Calculated properties

Ca2InSbO6 (C2/m), -0.8% biaxial strain in the (100) plane by r2SCAN (remark: without LO-TO splitting) → highest zone-center phonon frequency 762 cm⁻¹
ordered YTe₀.₅S₀.₅ (R3̄m, no. 166) by PBEsol (remark: without LO-TO splitting) → highest zone-center phonon frequency 319 cm⁻¹